Computed values

At the HSE06 level, a hafnium-for-aluminum substitution in ordered In$_{0.25}$Al$_{0.75}$As [P$\bar{4}$3m] (an ordered alloy) shows a distance from the Hf atom to its nearest neighbour, As (charge +1) of 2.60 Å, a displacement of the Hf atom from the lattice site (charge +1) of 0.02 Å, a distance from the Hf atom to its nearest neighbour, As (charge 0) of 2.61 Å and a displacement of the Hf atom from the lattice site (charge 0) of 0.01 Å.